Calculated properties

With hybrid DFT (HSE06), we obtain for YScNb3C4 (Cm) (-1.2% biaxial strain in the (001) plane) a DOS within ~0.2 eV of E_F of 0.244 states/eV per atom, an E(ε) − E(0) of 5.791 meV/atom and an average in-plane stress (tensile positive) of -5.849 GPa. With hybrid DFT (HSE06), we obtain for KCaTa2O6 (Cmmm) a DOS within ~0.2 eV of E_F of 0.134 states/eV per atom.